Computed values

When a single H adatom on Pt(100) is calculated with r²SCAN+rVV10, the shortest distance to an Pt atom at the transition state of the lowest-barrier hop is 1.56 angstrom, the elevation above the unadsorbed surface's outermost atom at the activated state of the easiest hop is 1.55 angstrom, the Bader charge at the saddle point of the lowest-barrier hop is 0.02 e and the unsigned Hirshfeld spin moment of the adatom in the transition state for the easiest hop is 0.00 Bohr magnetons.